DFT results

- As₄CaMg₅ (space group P3̄m1): hybrid DFT (HSE06) calculated lowest direct bandgap 1.959 eV
- ordered In₀.₂Al₀.₈Sb₀.₈As₀.₂ (space group R3m): hybrid DFT (HSE06) calculated lowest direct bandgap 0.489 eV, hole conductivity effective mass (directional harmonic mean) 0.198 mₑ